Task: estimate the rev-vdW-DF2 result for an ordered monolayer of the amine C6H7N (R-NH2 → RNH2*, R = phenyl) on clean Pt(111) (5 molecules per square nanometre, with 2 in the computational cell) (remark: this kind of calculation missed its lab check; such tilts were far too large; not every molecule is bonded to the surface).
Answer: mean tilt of the tails from the surface normal 42.5 degrees

Q: What does r2SCAN + a Boltzmann size-effect model give for GaPtSc (space group Pnma, No. 62) ((100) single crystal, in-plane transport perpendicular to [010], fully diffuse surface scattering (p = 0)) (remark: not checked against measurements; its bulk resistivity comes from a calculation that missed its lab check)?
A: The thin-film resistivity at 295 K (5 nm thick) is 55.7 μΩ cm, the thin-film resistivity at 295 K (10 nm thick) is 49.0 μΩ cm and the thin-film resistivity at 295 K (20 nm thick) is 45.3 μΩ cm.

Q: What does TASK give for interstitial O near the interface of Hf0.5Zr0.5O2/SiO2 on Si(001) (0.3 Å into the amorphous Hf0.5Zr0.5O2 from interface 2, the first interface of SiO2 with Hf0.5Zr0.5O2, bonded to 1 Hf + 1 O + 1 Zr at charge 0, bonded to 1 Si + 1 Zr at charge -2) (remark: one site in one model; shallow levels aren't counted; the defect moves or rebonds away from this site)?
A: The stable charge across the gap of Si is -2 e.

Task: estimate the HSE06 hybrid DFT result for an O vacancy near the interface of HfO2/SiO2 on Si(001) (0.4 Å into the amorphous SiO2 from interface 3, the second interface of SiO2 with HfO2, at a site bonded to 2 Hf + 1 Si) (remark: one site in one model; this method missed its lab check).
Answer: isotropic Hf-177 hyperfine coupling of the atom with the most spin (charge state +1) 245.4 MHz

Q: What does HISS give for interstitial-type O defect near the interface of a monoclinic ZrO₂(001) layer on non-crystalline SiO₂ (site in a-SiO₂ at 4.1 Å from interface no. 1, coordinated by 2 Si in the 0 state and by 2 Si in the -2 state) (remark: one site in one model; a metastable level in HSE06; the defect moves or rebonds away from this site; the same calculation in HSE06 missed its lab check)?
A: The transition level above valence band of monoclinic ZrO2 (0/-1) is 4.10 eV.

Q: What does r2SCAN meta-GGA give for AlAs (F-43m) with a substitutional sulfur concentration of 1.4×10²¹ cm⁻³ (6.25% of the arsenic sublattice) (neutral dopants in a periodic supercell, lattice constants fixed at the undoped r2SCAN values, -43m site symmetry) (remark: not checked against measurements)?
A: The mean nearest-neighbor distance of S is 2.471 Å, the displacement of S from the lattice site is 0.00 Å and the mean nearest-neighbor distance of the replaced atom in the undoped host is 2.459 Å.

Task: estimate the LAK on r2SCAN geometries result for an In atom (bonded to 6 O at 2.10 to 2.40 Å) in amorphous InZnO_x (In/Zn = 2/1) (melt-quench model no. 5, without defects) (remark: such values missed their lab check, which had only other elements; a learned potential made the glass).
Answer: quadrupole coupling C_Q of ¹¹⁵In 114 MHz

Task: estimate the HSE06-D3//r2SCAN+rVV10 result for MoCl₅ adsorbed on hydroxylated m-HfO₂(001), 7.6 bridging OH nm⁻² (coverage 0.95 per nm², reacted: split into MoCl4 (on Hf and O) and Cl (on Hf), 1 Mo-Cl bond opened) (remark: not checked against measurements; other products may be lower).
Answer: reactive adsorption energy from the gas (negative if exothermic) -2.78 eV

Q: What does HSE06 hybrid DFT give for a Ga vacancy near the interface of Al2O3 on In0.5Ga0.5As(110) (1.0 Å into the In0.5Ga0.5As from interface 1, the upper (110) face of In0.5Ga0.5As against Al2O3, at a site bonded to 3 As + 1 O, Fermi level at the VBM of In0.5Ga0.5As, against α-Ga) (remark: one site in one model; includes a wider rearrangement of the stack; not converged with the cell's size; a hybrid's energy for a metal is a doubtful reference; not checked against measurements)?
A: The formation energy (charge -1) is 2.19 eV.

Task: estimate the DFT (PBEsol) result for Fe adatom on adsorbate-free, siloxane-terminated α-quartz SiO₂(0001), single-adatom limit (remark: the same calculation in r2SCAN+rVV10 missed its lab check on barriers).
Answer: hopping diffusion barrier in the easiest direction 0.111 eV and hopping diffusion barrier in the second easiest direction 0.117 eV

Task: estimate the DD-PBE0 on HSE06 geometries result for a Cr atom occupying a Zr lattice site in monoclinic zirconium dioxide (defect charge -1, electron spin 3/2, point symmetry ~C1).
Answer: net spin on all the Cr atoms 2.88 electrons, net spin on all the O atoms 0.09 electrons and net spin on all the Zr atoms 0.03 electrons

Q: What does r2SCAN with semicore states give for an O atom (bonded to 3 In and 1 Zn at 2.07 to 2.29 Å) in amorphous In-Ga-Zn-O (In:Ga:Zn = 5:1:3) (melt-quench model no. 6, without defects) (remark: such values missed their lab check; a learned potential made the glass)?
A: The quadrupole coupling C_Q of ¹⁷O is 3.78 MHz.